Calculated properties

Mo<sub>3</sub>Si (trimolybdenum silicide) (Pm-3n, #223), Pd incorporated on the Mo sublattice, chemical potentials bounded by the elemental phases or spontaneous vacancy formation, competing compounds not considered
functional: r2SCAN
remark: not checked against measurements
solution energy of Pd under Mo-rich conditions, relative to bulk Pd: 1.50 eV
solution energy of Pd under Si-rich conditions, relative to bulk Pd: 1.06 eV